Calculated properties

Formula	Space group	System	Method	Remark	Result
cubic HfZr3N	#221	-	LDA	-	density of states within about 0.4 eV of the Fermi level 0.862 states/eV per atom
A15 Cr3Rh	Pm-3n	Ru substituting for Rh, 1 in 8	optB88-vdW	-	density of states within about 0.4 eV of the Fermi level 1.459 states/eV per atom
orthorhombic Fe4CoNi2	#42	-	r²SCAN	-	density of states within about 0.4 eV of the Fermi level 0.727 states/eV per atom; spin polarisation near the Fermi level -61.67 %; largest spin moment on one atom 2.921 μB
Mg3RhZn8	R3m	Sn substituting for Zn (site 3 of 4), 12.5% Sn	r²SCAN	doubtful	density of states within about 0.4 eV of the Fermi level 0.285 states/eV per atom
monoclinic La3Ir8In	#8	Au_Ir defect (site 2 of 4), sublattice concentration 1/24	r2SCAN+SOC	-	density of states within about 0.4 eV of the Fermi level 0.816 states/eV per atom
monoclinic MgCuMn3O8	#12	Bi_Mn defect (site 1 of 2), sublattice concentration 1/6	r²SCAN	-	density of states within about 0.4 eV of the Fermi level 0.211 states/eV per atom; spin polarisation near the Fermi level 34.07 %; net spin moment of the cell 16.02 μB; largest spin moment on one atom 2.802 μB
hexagonal MoCrC2	#194	Co_Cr defect, 12.5% Co substitution	LDA	-	density of states within about 0.4 eV of the Fermi level 0.544 states/eV per atom
A15 Mo3Ge	Pm-3n	Pd substituting for Ge, 1 in 8	optB88-vdW	-	density of states within about 0.4 eV of the Fermi level 0.515 states/eV per atom
monoclinic Co6Hf2ZrSi6	#12	V_Hf⁰ defect, 30 atoms per supercell	r2SCAN+rVV10	-	density of states within about 0.4 eV of the Fermi level 0.449 states/eV per atom
Co2FeAl	Fm-3m	Li substituting for Co, 1 in 16	vdW-DF2	-	density of states within about 0.4 eV of the Fermi level 0.573 states/eV per atom; spin polarisation near the Fermi level -28.04 %; net spin moment of the cell 37.41 μB; largest spin moment on one atom 2.624 μB
D022 VAl3	I4/mmm	Zr substituting for Al (site 1 of 2), 1 in 27	PBEsol	doubtful: the average over energy may be far from the value at the Fermi level itself, and can even change the other way	density of states within about 0.4 eV of the Fermi level 0.361 states/eV per atom
Pd2AuZn	P4/mmm	neutral Au-on-Zn antisite, 32-atom cell	BEEF-vdW	-	density of states within about 0.4 eV of the Fermi level 0.272 states/eV per atom
monoclinic Ti2Pt3Se10	#12	-	rVV10	-	density of states within about 0.4 eV of the Fermi level 0.371 states/eV per atom
trigonal ordered Sr0.75Ca0.25Al2	#156	Sn_Al defect (site 1 of 4), sublattice concentration 1/24	TASK	-	density of states within about 0.4 eV of the Fermi level 0.406 states/eV per atom
orthorhombic FePt2Ni5	#65	V_Ni⁰ defect (site 2 of 3), 32 atoms per supercell	PBEsol	-	density of states within about 0.4 eV of the Fermi level 1.281 states/eV per atom; spin polarisation near the Fermi level -38.59 %; net spin moment of the cell 25.87 μB; largest spin moment on one atom 2.966 μB
trigonal Zr3TiSeTe7	#156	-	GAM	-	density of states within about 0.4 eV of the Fermi level 0.476 states/eV per atom
cubic Ti6PdSb	#200	Co_Pd defect, sublattice concentration 1/4	r²SCAN	doubtful: the average over energy may be far from the value at the Fermi level itself, and can even change the other way	density of states within about 0.4 eV of the Fermi level 1.083 states/eV per atom
orthorhombic Ta3TiCo12	#71	-	PBEsol	-	density of states within about 0.4 eV of the Fermi level 1.239 states/eV per atom; spin polarisation near the Fermi level -32.31 %; shear modulus (Hill average) 103.4 GPa; Young's modulus (Hill average) 270.2 GPa; highest zone-centre vibration of the computed cell 274.2 cm⁻¹; largest spin moment on one atom 1.045 μB
trigonal ScZrN	#156	O_N defect, sublattice concentration 1/9	HISS	-	density of states within about 0.4 eV of the Fermi level 0.493 states/eV per atom
rhombohedral Ti2WTa2C5	#160	-	optB88-vdW	-	density of states within about 0.4 eV of the Fermi level 0.317 states/eV per atom
tetragonal TiRuRhZn	#99	-	r²SCAN	-	density of states within about 0.4 eV of the Fermi level 0.484 states/eV per atom
CaPd2GeSi	P4/nmm	neutral Ge-on-Pd antisite (4-fold site), 40-atom cell	optB88-vdW	-	density of states within about 0.4 eV of the Fermi level 0.437 states/eV per atom
tetragonal CaLaPd5P2	#123	Zr_La defect, sublattice concentration 1/4	HISS	-	density of states within about 0.4 eV of the Fermi level 0.174 states/eV per atom
tetragonal CrCo2Ni9	#123	W_Cr defect, sublattice concentration 1/4	PBEsol	-	density of states within about 0.4 eV of the Fermi level 1.369 states/eV per atom; spin polarisation near the Fermi level -40.03 %; net spin moment of the cell 35.46 μB; largest spin moment on one atom 1.794 μB
orthorhombic HfCrCo	#38	Fe_Co defect (next to 2 Co, 4 Cr and 6 Hf), sublattice concentration 1/12	vdW-DF-C09	-	density of states within about 0.4 eV of the Fermi level 1.110 states/eV per atom
tetragonal NbRh	#123	Ti_Nb defect, sublattice concentration 1/16	PBEsol	-	density of states within about 0.4 eV of the Fermi level 0.862 states/eV per atom
Y2RuNi3P4	P-4m2	neutral P interstitial, 30-atom cell	optB86b-vdW	-	density of states within about 0.4 eV of the Fermi level 0.433 states/eV per atom
L12 NbRu3	-	Rh_Nb defect, sublattice concentration 1/8	r²SCAN	-	density of states within about 0.4 eV of the Fermi level 1.026 states/eV per atom
hexagonal Hf6RuGa2	#189	Pb_Ga defect, sublattice concentration 1/6	HSE12s	-	density of states within about 0.4 eV of the Fermi level 0.744 states/eV per atom
hexagonal ErAl3C3	#194	-	v2-sregTM	-	density of states within about 0.4 eV of the Fermi level 0.420 states/eV per atom; spin polarisation near the Fermi level -85.97 %; largest spin moment on one atom 2.858 μB
Ti6NO2	P-31m	neutral B interstitial, 27-atom cell	BLYP	-	density of states within about 0.4 eV of the Fermi level 0.583 states/eV per atom
hexagonal MgCo6P4	#187	Te_P defect (9-fold site), sublattice concentration 1/12	r²SCAN	-	density of states within about 0.4 eV of the Fermi level 0.587 states/eV per atom